DFT results

Q: What does r²SCAN+rVV10 give for MoCoNi2Si5 [Imm2, no. 44] (remark: doubtful: it includes the strain energy of another functional's geometry)?
A: The ΔH_f is -0.29 eV atom⁻¹.